DFT-LDA gives a slab model of the (100) surface of Al2Ta2Hf (about 11 Å thick (on the ordered crystal's own axes)) a density of electronic states g(E) within roughly 0.2 eV on either side of the Fermi level of 0.979 states/eV per atom.
HSE06+D3(BJ) predicts that 1T-vanadium(IV) selenide (P-3m1) has a density of electronic states g(E) within roughly 0.4 eV on either side of the Fermi level of 0.354 states/eV per atom, a spin polarization near the Fermi level of 77.97 % and a maximum site-projected spin moment of 1.276 μB.
PET-OMat-S (machine-learned potential) predicts that a neutral Ti monovacancy in rhombohedral Ti6NO (R-3) (32-atom cell, from the pure elements) has an E_form of 2.8 eV.
rMS-RPBEl gives trigonal CoScP (P31m) a density of electronic states g(E) within roughly 0.4 eV on either side of the Fermi level of 0.399 states/eV per atom, a spin polarization near the Fermi level of -37.21 % and a maximum site-projected spin moment of 1.074 μB.
HSE06 hybrid DFT predicts that the orthorhombic AlGa2PAs2 (010) surface (Imm2) (17.8 Å film) has a computed band gap of 1.6 eV.
r2SCAN0 predicts that Cr substituting for V (site 3 of 3) in Ba2V3O9 (P21) (1 in 6) has a computed largest gap near E_F of 3.670 eV, a computed ε(lowest unoccupied) − ε(highest occupied) of 3.670 eV, a cell spin magnetic moment of 3 μB and a maximum site-projected spin moment of 2.859 μB.
DFT (PBEsol) predicts that neutral Ag on the La site (next to 3 Ag and 4 Pd) in orthorhombic Ag3PdLa4 (Pmm2) (32-atom cell) has a density of electronic states g(E) within roughly 0.4 eV on either side of the Fermi level of 0.955 states/eV per atom.
DFT-LDA gives substitutional I on the Se site in tetragonal HgK2GeSe4 (I-42m) (1 in 16) a computed largest gap near E_F of 0.951 eV and a computed ε(lowest unoccupied) − ε(highest occupied) of 0.000 eV.
HSE06 hybrid DFT gives a slab model of the (10-10) surface of CrTaGe (about 12 Å thick (on the ordered crystal's own axes), with Zr for the outermost Ta) a computed band gap of 0.0 eV.
vdW-DF2 predicts that the orthorhombic ZnBaCl4 (001) surface (Pbcn) (3.4 Å film) has an E_vac − E_CBM of 3.5 eV.
HSE06 hybrid DFT gives the trigonal Cu3NiSr2Si2 (11-20) surface (P3m1) (4.1 Å film) a computed band gap of 0.0 eV.
r2SCAN meta-GGA gives Sr6N2BiSb (Fm-3m) a CBM effective mass of 0.22 m_e.
MACE-MPA-0 (machine-learned potential) predicts that monoclinic Cu4Co2Ni5 (Cm) has an average volume per atom of 11 Å³/atom.
vdW-DF-cx predicts that the tetragonal Sc2BaAs2 (101) surface (I4/mmm) (8.3 Å film) (remark: doubtful: it includes the strain energy of another functional's geometry) has an E_surf of 1.0 J/m2.
N12 predicts that a neutral S monovacancy (next to 1 Ca and 5 Pb) in tetragonal Pb4CaS5 (I4/m) (30-atom cell, from the pure elements) (remark: doubtful: it includes the strain energy of another functional's geometry) has an E_form of 2.3 eV.
DFT (PBEsol) gives the triclinic MoNb2Ti4 (001) surface (P-1) (6.0 Å film) a workfunction of 4.0 eV.